First-principles data

Q: What does DFT-LDA give for Ge3Br2I4 (P-3m1) (-2% biaxial strain in the (0001) plane)?
A: The strain energy per atom is 4.453 meV per atom and the mean in-plane stress σ∥ (positive = tensile) is -1.139 GPa.

Task: estimate the MACE-MPA-0 (machine-learned potential) result for HfZrTi2Si2Ge2 (#6) (-3% (100) biaxial strain).
Answer: strain energy per atom 25.28 meV per atom and mean in-plane stress σ∥ (positive = tensile) -8.269 GPa